r²SCAN predicts that Ba1 Be2 O7 Si2 (space group Pmn21) has an electrons per atom (filled shells, Ba 5p) of 5.9, a band centre from the valence band top (filled shells, Ba 5p) of -10.08 eV, an electrons per atom (filled shells, Si 3p) of 0.9, a band centre from the valence band top (filled shells, Si 3p) of -4.07 eV, an electrons per atom (filled shells, O 2p) of 5.1 and a band centre from the valence band top (filled shells, O 2p) of -2.40 eV.
r²SCAN predicts that intermetallic Ta6NiGa2 (space group P-62m) has a states at Fermi level with spin-orbit coupling of 0.51 per eV per atom.
r2SCAN+rVV10 predicts that C13H14BrN3O2 (space group P-1) has an elastic constant (C44) of 8.8 GPa, an elastic constant (C55) of 6.8 GPa, an elastic constant (C66) of 2.7 GPa, an elastic constant (C14) of -0.7 GPa, an elastic constant (C15) of -0.6 GPa and an elastic constant (C16) of 1.4 GPa.
r2SCAN+rVV10 gives CmPSe4 (space group P-1) a hole mass (at 7° from the normal to the bc plane) of 1.0 m_e, a hole mass (at 21° from c) of 1.9 m_e and a hole mass (at 20° from the normal to the ac plane) of 7.9 m_e.